When an O atom (bonded to 1 Ga and 2 Zn; 3.35 Å from the defect) at an O vacancy (charge 0; the missing O was bonded to 1 In, 1 Ga and 1 Zn; nearest metals Ga at 1.7 Å, Zn at 1.8 Å, In at 2.4 Å, Zn at 3.2 Å and In at 3.4 Å) in amorphous InGaZnO4 is calculated with HSE06 on r2SCAN geometries (remark: such values missed their lab check; a learned potential made the glass), the quadrupole coupling C_Q of ¹⁷O is 6.13 MHz.